According to MS-B86bl, NdIrAs [I41md] (cell parameters taken from NdIrP) has a DOS within ~0.2 eV of EF of 0.686 states/eV per atom, a spin polarization P close to the Fermi level of 20.07 % and a maximum spin magnetic moment on a single atom of 2.815 μ_B.

According to LDA, NaGaS2 [I-42d] has a formation enthalpy of -1.0 eV per atom.

At the r2SCAN level, Cu9In4 [P-43m] (pressurized to 2.5 GPa) (remark: without LO-TO splitting) shows a highest-frequency Γ mode without LO–TO splitting of 239 cm⁻¹.

At the vdW-DF-C09 level, SrIr2Si2 [I4/mmm] (-3% uniaxial strain along [100]) shows a mean atomic volume of 17 Å^3/atom.

According to rVV10, C3H20Cl2N2O5Pt [P-1] (pressurized to 2 GPa) (remark: doubtful: the cell isn't fully relaxed; without LO-TO splitting) has a highest-frequency Γ mode without LO–TO splitting of 3604 cm⁻¹.

According to r2SCAN, BaPb2 [P6/mmm] has a theoretical density of 7.723 g/cm3, an average nearest-neighbor distance ⟨dNN⟩ of 3.343 Å, an a-axis length of 5.295 Å, a c lattice constant of 4.885 Å and an avg. NN distance at the Pb site (3 neighbors) of 3.057 Å.

According to PBEsol, RhSn2 [Fm-3m] has a DOS within ~0.2 eV of EF of 0.387 states/eV per atom, a mean Fermi speed of 8.405 10⁵ m/s and a relative energy vs. the Fddd polymorph of -38.06 meV atom⁻¹.

At the HISS level, TaCo2 [Fd-3m] (pressurized to 12 GPa) shows a DOS within ~0.2 eV of EF of 0.551 states/eV per atom, a spin polarization P close to the Fermi level of 27.19 % and a maximum spin magnetic moment on a single atom of 1.563 μ_B.

At the PBEsol level, cubic TiS2 [Fd-3m] (-2.4% strain applied along the [001] axis) shows an energy relative to the unstrained structure of 2.231 meV atom⁻¹ and a uniaxial stress (+ tensile, − compressive) of -1.376 GPa.

At the r2SCAN level, Na2MgH4 [I4/mmm] shows a formation enthalpy of -0.3 eV per atom.

According to MACE-MPA-0 (machine-learned potential), In2Cu2Hf2Se5S [Pm] (-1.5% strain applied along the [100] axis) has an energy relative to the unstrained structure of 0.371 meV atom⁻¹ and a uniaxial stress (+ tensile, − compressive) of -0.233 GPa.

At the HSE06 level, Hf3Mn2Ag [P4/mmm] shows a DOS within ~0.2 eV of EF of 0.384 states/eV per atom.

At the PBEsol level, Ba3Sr5Ti8O24 [P4/mmm] (+3% biaxial strain in the (110) plane) (remark: doubtful: the cell may not be fully relaxed) shows a mean atomic volume of 13 Å^3/atom.

According to r2SCAN, TlAu2PO4 [I-42m] has a photon energy at which the absorption coefficient reaches 10 μm⁻¹ of 2.220 eV, a reflectance (589 nm) of 24.14 %, a refractive index at 589 nm of 2.902, an imaginary refractive index (589 nm) of 0.277, a refractive index at 193 nm of 2.171 and an imaginary refractive index (193 nm) of 1.332.

At the rev-vdW-DF2 level, Ge4SSe3 [Pm] (+2% uniaxial strain along [010], other dimensions held) (remark: doubtful) shows an electron effective mass m* of 0.26 m0.

At the HSE06 level, Sr2MgS3 [P-3m1] shows a mean atomic volume of 24 Å^3/atom.